Simulation summary

| formula | case | functional | remark | top optical phonon [cm-1] |
|---|---|---|---|---|
| cubic Laves phase ZrW₂ | (001) in-plane biaxial strain of -3.6%, no out-of-plane cell relaxation | MACE-MPA-0 (machine-learned potential) | without LO-TO splitting | 243 |